TiN (Fm-3m), (100) cleavage through a layer of interstitial C, 2.79 C per nm² or 1 per 4 primitive cells of the plane, neutral cell, cut between atomic planes 2.12 Å apart, with Ti and N outermost on both sides / r²SCAN+rVV10 on r²SCAN geometries (remark: not checked against measurements) / change in the work of rigid separation from the pure host value, per carbon atom -1.87 eV / σ_max of the rigid traction–separation curve (estimated at the r²SCAN peak position) 26.9 GPa / relative change in peak traction compared with the pure crystal, estimated at the r2SCAN peak opening -20.9 %
otherwise H-terminated Si(110), those unreacted Si-H bonds that were held in place (7 per cell) around the step SiH2Cl2(g) → SiH2Cl* + Cl* (at two bonded surface atoms (bare Si and bare Ge)), 1.3 nm² cell / finite-field PBEsol (remark: not checked against measurements; the product may have lower forms; each bond is taken as a local mode) / summed IR stretch intensity (after the step, E ⊥ surface) 35 km/mol
intermediate in the gas-phase ligand-exchange reaction GaH(CH3)2 + AlH3 → GaH2(CH3) + AlH2(CH3), singlet, with both the old and the new bonds / PW6B95-D3(BJ)//ωB97X-D3(BJ) (remark: not checked against measurements) / H − H(separated reactants) at 298 K -103.5 kJ/mol
an extra W atom in hydrogenated amorphous silicon carbonitride (SiCN:H) with 21% H, mean over cells' lowest sites / r²SCAN (remark: not checked against measurements; the glass is a bond-switching model; the guest binds to a flaw of the glass in some cells) / triple donor level (3+/2+) above E_v 0.10 eV / double donor level (2+/1+) above E_v 0.29 eV / donor level (1+/0) above E_v 0.78 eV
MgO, vacancy-scandium pair (V_Mg–Sc_Mg), charge +1, spin 1, about C2v symmetry, nucleus: Sc with 6 O at 2.04 to 2.18 Å, part of the defect, 4.6 Å from the atom with the most spin / PBEsol on HSE06 geometries (remark: HSE06, which gave the structure, may spread the hole too far) / Voronoi atomic spin population ρ 0.000 electrons
Nb substituting for one Al atom in the top layer of Al/Ru-terminated RuAl(110) / BEEF-vdW on rescaled rev-vdW-DF2 geometries (remark: the same calculation in rev-vdW-DF2 missed its lab check on pure metals) / Nb-for-Al substitution energy vs. solid niobium and aluminum 0.20 eV / seg. energy (ref. like site at depth 4.2 Å, negative favors this site) 0.31 eV
GaN, gallium-site copper (Cu_Ga), neutral, 2 unpaired electrons / PBEsol (remark: its small supercell probably lowers the symmetry; rough, as its electronic state depends on the k-points; sensitive to a small gap between the defect's levels) / smallest eigenvalue of the on-site force-constant matrix of Cu 7.5 eV/Å² / middle eigenvalue of the on-site force-constant matrix of Cu 9.4 eV/Å² / Cu self-force constant along the stiffest principal axis 12.5 eV/Å²
amorphous InZnO_x (In/Zn = 1/2), O atom (bonded to 1 In and 3 Zn; 3.67 Å from the defect) at interstitial H (charge +1; as a hydroxyl; nearest metals Zn at 2.4 Å, Zn at 2.5 Å, Zn at 2.5 Å, In at 2.6 Å and Zn at 2.6 Å) / r²SCAN (remark: such values missed their lab check; a learned potential made the glass) / ¹⁷O quadrupole coupling constant (C_Q) -2.15 MHz / quadrupole asymmetry parameter η 0.63